Calculated properties

SmVO4 in P6_222, temperature: 1200 | PET-OMat corrected by r²SCAN, by classical dynamics at 300 K | linear thermal expansion at 300 K in dynamics under a potential corrected by DFT: -14.1 10⁻⁶/K
alpha-ThSiO4, temperature: 1200 | PET-MAD corrected by r²SCAN, by classical dynamics at 300 K | linear thermal expansion at 300 K in dynamics under a potential corrected by DFT: 4.1 10⁻⁶/K
B2O3 in P2, temperature: 1200 | PET-MAD corrected by r²SCAN, by classical dynamics at 300 K | linear thermal expansion at 300 K in dynamics under a potential corrected by DFT: 13.0 10⁻⁶/K
LiLa2SbO6 in P21/c | PET-MAD corrected by r²SCAN, by classical dynamics at 300 K | linear thermal expansion at 300 K in dynamics under a potential corrected by DFT: 13.8 10⁻⁶/K